When ZrMnSr₂O₆ in Fm3̄m is calculated with r2SCANh, the calculated band gap is 3.28 eV.
When Be₄Te₃Se in P4̄m2 is calculated with hybrid DFT (HSE06), the calculated band gap is 2.60 eV.